Calculated properties

crystal	space group	theory	result
AgBr5CuTl2	Cmc21, No. 36	r²SCAN+U+rVV10	magnetisation 0.021 T; spin polarisation at Fermi level -18 %
Al2AuPdTi2	P-6m2, No. 187	r²SCAN	magnetisation 0.23 T; spin polarisation at Fermi level 4 %
UP2Se6	P42/m	r²SCAN+rVV10	magnetisation 0.092 T
Br6KVY	P-31c, No. 163	r²SCAN+U+rVV10	magnetisation 0.12 T
GaRhTi2	F-43m, No. 216	r²SCAN	magnetisation 0.40 T; spin polarisation at Fermi level 80 %
AsFe3Ga	P-6m2, No. 187	r²SCAN	magnetisation 1.24 T; spin polarisation at Fermi level -36 %
thiospinel CuS4Ti2	Fd-3m, No. 227	r²SCAN	magnetisation 0.071 T; spin polarisation at Fermi level 55 %
Al2FeIr2NiV2	P-4m2, No. 115	r²SCAN	magnetisation 0.21 T; spin polarisation at Fermi level 6 %
AlCo4Sc	F-43m, No. 216	r²SCAN	magnetisation 0.89 T; spin polarisation at Fermi level -67 %
YAg2F6	C2/m	r²SCAN	magnetisation 0.083 T
GdN2Y	R-3m, No. 166	r²SCAN	magnetisation 1.36 T
K4FeSe4	P42/nmc	r²SCAN+rVV10	magnetisation 0.16 T; spin polarisation at Fermi level 100 %
YbPu(BO3)2	R-3	r²SCAN+U	magnetisation 0.38 T; spin polarisation at Fermi level 100 %
CeF6Fr2Na	Fm-3m, No. 225	r²SCAN+U	magnetisation 0.058 T
Ba4InZn	P4/mmm, No. 123	r²SCAN+rVV10	magnetisation 0.009 T; spin polarisation at Fermi level -5 %
Au2OSc4	I4/mmm, No. 139	r²SCAN	magnetisation 0.050 T; spin polarisation at Fermi level -7 %
MnZn3Zr4	P4/mmm, No. 123	r²SCAN	magnetisation 0.14 T; spin polarisation at Fermi level -20 %
Cl12Cs7Np3O6	I-43d, No. 220	r²SCAN+rVV10	magnetisation 0.057 T; spin polarisation at Fermi level 100 %
Bi6SnO12	R-3	r²SCAN	magnetisation 0.076 T; spin polarisation at Fermi level -52 %
Cs2AmO2Cl4	C2/m	r²SCAN+rVV10	magnetisation 0.14 T
Cs3Pu2ScSe6	C2/m, No. 12	r²SCAN+rVV10	magnetisation 0.30 T
NpO12Tl2U3	R-3m, No. 166	r²SCAN+U	magnetisation 0.097 T
La2RuSr	P-3m1, No. 164	r²SCAN	magnetisation 0.018 T; spin polarisation at Fermi level 8 %
Co3Si	Pm-3m, No. 221	r²SCAN	magnetisation 1.19 T; spin polarisation at Fermi level -41 %
Ga2I6InNp	R3, No. 146	r²SCAN+U	magnetisation 0.11 T
AcHg2F8	I422	r²SCAN	magnetisation 0.061 T; spin polarisation at Fermi level -100 %
Al2Cl8Pu	C2/c, No. 15	r²SCAN+rVV10	magnetisation 0.23 T
Fe3Ir	I4/mmm, No. 139	r²SCAN	magnetisation 2.14 T; spin polarisation at Fermi level -43 %
Cl8PuSr2	C2/m, No. 12	r²SCAN+U	magnetisation 0.14 T
AgAl2Se4	I-4, No. 82	r²SCAN+rVV10	magnetisation 0.058 T; spin polarisation at Fermi level -3 %
AsMnO5Zn	Pnma, No. 62	r²SCAN+U	magnetisation 0.46 T
Mn15Co4Ga	P4/mmm	r²SCAN	magnetisation 1.02 T; spin polarisation at Fermi level 18 %